Computed values

When dichlorobis(cyclopentadienyl)hafnium adsorbed on a full inhibitor layer of acetylacetone (enol) (bound by Hacac → C5H7O2* + ½ H2; 2.5 per nm²), less one molecule per cell, on bare Ru(0001) (1.57 nm² cell) is calculated with transition-state theory on optB88-vdW//r2SCAN+rVV10 (remark: not checked against measurements; with estimated vibrations), the Arrhenius activation energy of molecular desorption (250 °C) is 1.22 eV, the log10 of the rate constant of molecular desorption in s⁻¹ (150 °C) is 4.0, the log10 of the rate constant of molecular desorption in s⁻¹ (250 °C) is 6.8 and the log10 of the rate constant of molecular desorption in s⁻¹ (350 °C) is 8.7.
When HfCl4 adsorbed on a full inhibitor layer of butylphosphonic acid (bound by BuPO3H2 + OH* → PC4H10O3* + H2O; 0.7 per nm²) on methylated amorphous SiO<sub>2</sub> with 2.8 Si-CH<sub>3</sub>/nm² and 1.4 OH/nm² (model of SiOCH) (1.45 nm² cell) is calculated with transition-state theory on HSE06-D3(BJ)//r2SCAN+rVV10 (remark: not checked against measurements; one patch of a glass that a learned potential made; the slab may have a lower form; with estimated vibrations), the Arrhenius activation energy of molecular desorption (250 °C) is 1.76 eV, the log10 of the rate constant of molecular desorption in s⁻¹ (150 °C) is -3.5, the log10 of the rate constant of molecular desorption in s⁻¹ (250 °C) is 0.5 and the log10 of the rate constant of molecular desorption in s⁻¹ (350 °C) is 3.2.
We ran transition-state theory on r2SCAN+rVV10 on H2O adsorbed on a full inhibitor layer of ethanol (bound by EtOH → C2H5O* + ½ H2; 6.7 per nm²) on clean W(110) (1.48 nm² cell) (remark: this method missed its lab check on layers' densities and losses; includes a rearrangement of the surface) and found that its Arrhenius activation energy of molecular desorption (250 °C) is 0.49 eV, its log10 of the prefactor of molecular desorption in s⁻¹ (250 °C) is 17.1, its log10 of the rate constant of molecular desorption in s⁻¹ (150 °C) is 11.2 and its log10 of the rate constant of molecular desorption in s⁻¹ (250 °C) is 12.4.
We ran transition-state theory on ωB97M-V//r2SCAN+rVV10 on MoO2Cl2 adsorbed on a full inhibitor layer of benzotriazole (bound by benzotriazole + NH2* → C6H4N3* + NH3; 3.4 per nm²) on amorphous Si<sub>3</sub>N<sub>4</sub> with 4.3×10¹⁴ cm⁻² NH<sub>2</sub> and 4.3×10¹⁴ cm⁻² NH (1.16 nm² cell) (remark: not checked against measurements; one patch of a glass that a learned potential made; the slab has a lower form; with estimated vibrations) and found that its Arrhenius activation energy of molecular desorption (400 °C) is 0.88 eV, its log10 of the rate constant of molecular desorption in s⁻¹ (250 °C) is 9.2, its log10 of the rate constant of molecular desorption in s⁻¹ (400 °C) is 11.1 and its log10 of the rate constant of molecular desorption in s⁻¹ (550 °C) is 12.3.